Simulation summary

At the DFT (PBEsol) level, the (110) surface plane of AgCuAl₂ [P4mm] (4.0 Å thick layer) shows a surface energy of 1.22 J m-2.
At the DFT (PBEsol) level, the (010) surface plane of MnP-type PdSi [Pnma] (6.9 Å thick layer) shows a surface energy of 1.62 J m-2.
According to PBEsol+D3(BJ), the (112̄0) surface plane of InGaAsSb [R3m] (6.6 Å thick layer) (remark: doubtful: it includes the strain energy of another functional's geometry) has a surface energy of 0.79 J m-2.
At the PET-OMAD-S (machine-learned potential) level, the (101̄0) surface plane of ZnGeN₂ [R3̄m] (3.5 Å thick layer) shows a surface energy of 1.66 J m-2.